At the r2SCAN+rVV10 shifted to the HSE06 gap level, IrAsS4 (space group C2/m) shows a long-wavelength refractive index of 3.42, a high-frequency dielectric constant of 11.7, a n at 589 nm of 4.28, a Δn (long-wavelength limit) of 0.741, a birefringence value (Δn) at λ = 589 nm of 1.521 and a photon energy at which the direct absorption coefficient reaches 1 μm⁻¹ of 1.60 eV.
According to r2SCAN+rVV10 shifted to the HSE06 gap, TiLi2Cl6 (space group R-3) has a long-wavelength refractive index of 1.98, a high-frequency dielectric constant of 3.92, a n at 589 nm of 2.08, a Δn (long-wavelength limit) of 0.021, a birefringence value (Δn) at λ = 589 nm of 0.020 and a Vd of 12.
At the r2SCAN shifted to the HSE06 gap level, TlPd2Se3 (space group P-3m1) shows a long-wavelength refractive index of 4.59, a high-frequency dielectric constant of 21.1, a n at 589 nm of 3.92, a Δn (long-wavelength limit) of 0.024, a birefringence value (Δn) at λ = 589 nm of 0.826 and a photon energy at which the direct absorption coefficient reaches 1 μm⁻¹ of 0.67 eV.
According to r2SCAN shifted to the HSE06 gap, La4K5Si4O16F (space group I-4) has a long-wavelength refractive index of 1.72, a high-frequency dielectric constant of 2.97, a n at 589 nm of 1.74, a Δn (long-wavelength limit) of 0.012, a birefringence value (Δn) at λ = 589 nm of 0.012 and a Vd of 60.
At the r2SCAN+rVV10 shifted to the HSE06 gap level, BaB2Se4 (space group Cccm) shows a long-wavelength refractive index of 2.30, a high-frequency dielectric constant of 5.30, a n at 589 nm of 2.40, a Δn (long-wavelength limit) of 0.143, a birefringence value (Δn) at λ = 589 nm of 0.165 and a photon energy at which the direct absorption coefficient reaches 1 μm⁻¹ of 3.65 eV.
According to r2SCAN+rVV10 shifted to the HSE06 gap, NpSc2Cs3Se6 (space group C2/m) has a long-wavelength refractive index of 2.39, a high-frequency dielectric constant of 5.73, a n at 589 nm of 2.74, a Δn (long-wavelength limit) of 0.200, a birefringence value (Δn) at λ = 589 nm of 0.528 and a photon energy at which the direct absorption coefficient reaches 1 μm⁻¹ of 1.85 eV.
According to r2SCAN+U+rVV10 shifted to the HSE06 gap, Tl3Cr2Cl9 (space group P63/mmc) has a long-wavelength refractive index of 2.04, a high-frequency dielectric constant of 4.17, a n at 589 nm of 2.11, a Δn (long-wavelength limit) of 0.025, a birefringence value (Δn) at λ = 589 nm of 0.032 and a Vd of 22.
According to r2SCAN shifted to the HSE06 gap, Ag5YCl8 (space group I-4) has a long-wavelength refractive index of 1.99, a high-frequency dielectric constant of 3.97, a n at 589 nm of 2.04, a Δn (long-wavelength limit) of 0.014, a birefringence value (Δn) at λ = 589 nm of 0.016 and a Vd of 29.
At the r2SCAN shifted to the HSE06 gap level, Ga3Na4Ge3O12Br sodalite shows a long-wavelength refractive index of 1.59, a high-frequency dielectric constant of 2.52, a n at 589 nm of 1.61, a Vd of 41, a photon energy at which the direct absorption coefficient reaches 1 μm⁻¹ of 4.99 eV and a calculated absorption onset energy minus bandgap of 0.03 eV.
According to r2SCAN shifted to the HSE06 gap, CaB2S3O13 (space group P21/m) has a long-wavelength refractive index of 1.61, a high-frequency dielectric constant of 2.60, a n at 589 nm of 1.62, a Δn (long-wavelength limit) of 0.010, a birefringence value (Δn) at λ = 589 nm of 0.010 and a Vd of 89.
At the r2SCAN+rVV10 shifted to the HSE06 gap level, C8H2O4Br4 (space group C2/m) shows a long-wavelength refractive index of 1.81, a high-frequency dielectric constant of 3.27, a n at 589 nm of 1.86, a Δn (long-wavelength limit) of 0.310, a birefringence value (Δn) at λ = 589 nm of 0.358 and a Vd of 22.
At the r2SCAN shifted to the HSE06 gap level, AuBaF6 (space group P-1) shows a long-wavelength refractive index of 1.80, a high-frequency dielectric constant of 3.25, a n at 589 nm of 1.90, a Δn (long-wavelength limit) of 0.183, a birefringence value (Δn) at λ = 589 nm of 0.340 and a photon energy at which the direct absorption coefficient reaches 1 μm⁻¹ of 2.65 eV.